Computed values

formula; symmetry; system; functional; calculated band gap [eV]
ordered Sc0.875In0.125N; C2/m, monoclinic; [010] axis strained uniaxially by +1.5%; DFT-LDA; 0.4